First-principles data

According to MACE-MPA-0 (machine-learned potential), a neutral S vacancy in a sheet of In2S2Se (35-atom cell, from the pure elements) has a formation energy of 1.00 eV.